First-principles data

## ScTaO4 (P-4m2)
DFT (PBE) results
volume: 10.8 Å³ per atom

## SbBN₂ (C2/m), using the AlBN₂ cell parameters
rev-vdW-DF2 results
density of states within about 0.2 eV of the Fermi level: 0.148 states/eV per atom

## AlB₂N₃ (Cm)
DFT-LDA results
volume: 8.8 Å³ per atom

## WMoS₂Te₂ (P6̄m2), -0.5% uniaxial strain parallel to [0001]
PBE+D3(BJ) results
mean transverse strain: 0.030 %

## ordered MnS₀.₅Se₀.₅ (P6̄m2), P = 4 GPa
HSE06 hybrid DFT results
computed band gap: 0.00 eV

## TiRuO₄ (P4̄2₁m), biaxial ε_∥ = -1%, (100) plane
r2SCAN meta-GGA results
lattice constant c: 5.854 Å
density: 5.662 g/cm³
mean distance to the nearest neighbour: 1.931 Å
shortest distance from Ru to its first shell of neighbours: 1.930 Å
longest distance from Ru to its first shell of neighbours: 2.010 Å
strain normal to the (100) plane: 1.360 %

## Zr₂CIn MAX phase
revPBE results
volume: 18.8 Å³ per atom

## LuCrGe₂ (Cmcm)
DFT (PBE) results
density of states within about 0.2 eV of the Fermi level: 0.736 states/eV per atom
spin polarisation near the Fermi level: 11.05 %
largest spin moment on one atom: 1.894 μB

## InAlN2 (P-6m2)
DFT (PBE) results
density: 5.434 g/cm³
mean distance to the nearest neighbour: 2.068 Å
lattice constant a: 3.583 Å
lattice constant c: 4.668 Å
mean distance from the In site to its 5 nearest neighbours: 2.175 Å

## MoP (P6₃/mmc), biaxial ε_∥ = +1.5%, (101̄0) plane
DFT (PBEsol) results
density of states within about 0.2 eV of the Fermi level: 0.440 states/eV per atom
energy relative to the unstrained cell: 8.804 meV/atom
mean in-plane stress, positive in tension: 6.768 GPa

## cubic Rb₂Se
DFT (PBEsol) results
lowest optical phonon at the zone centre (negative if imaginary): 77.78 cm⁻¹
mean electronic relative permittivity: 3.408
long-wavelength refractive index (mean over directions): 1.846
birefringence (extraordinary less ordinary index): 0.000

## Sc2H3P3O9 (P63/m), +2.4% biaxial strain in the (0001) plane
DFT (PBE) results
lowest optical phonon at the zone centre (negative if imaginary): 78.65 cm⁻¹

## AuSn₈Sb (C222), biaxial ε_∥ = +1.5%, (010) plane
DFT (PBEsol) results
computed band gap: 0.00 eV

## MgCdSn₂O₆ (Pmn2₁), biaxial ε_∥ = +0.75%, (001) plane
DFT (PBEsol) results
energy relative to the unstrained cell: 1.048 meV/atom
mean in-plane stress, positive in tension: 2.175 GPa

## Fe₅Pd₂PtNi₂ (P4mm)
rSCAN results
remark: doubtful: it includes the strain energy of another functional's geometry
formation energy: -0.12 eV per atom

## Mg₂PI (P3m1)
DFT (PBEsol) results
mean electron effective mass: 0.19 electron masses